Calculated properties

α-cristobalite SiO2(101) with a single-silanol density of 4.9 nm⁻², reaction Sn-O-H* + InMe3 → Sn-O-InMe2* + CH4 (next cycle's ligand exchange; following O-H* + SnCl4 → O-SnCl3* + HCl and then O-SnCl3* + H2O → O-SnCl2(OH)* + HCl and then O-SnCl2(OH)* + H2O → O-SnCl(OH)2* + HCl and then O-SnCl(OH)2* + H2O → O-Sn(OH)3* + HCl; the grafted Sn is bonded to one O and one OH of the surface), cell area 1.63 nm² / HSE06-D3(BJ)//r²SCAN+rVV10 with a ωB97M-V cluster correction (remark: not checked against measurements; the starting surface has a lower form) / reactant Ead (negative for exothermic adsorption) -1.05 eV